First-principles data

Formula & Case & Method & Remark & Thermodynamically stable charge state with EF at the 4H-SiC valence band maximum [e] & q at EF = E_CBM (4H-SiC) [e] \\
\hline
an O vacancy near the interface of nitrided SiO2 on the polar faces of 4H-SiC & 4.3 Å into the amorphous SiO2 from interface 2, the C face, (000-1), of 4H-SiC against nitrided SiO2, at a site bonded to 2 Si & HSE06 & one site in one model; shallow levels aren't counted & 2 & 0.00 \\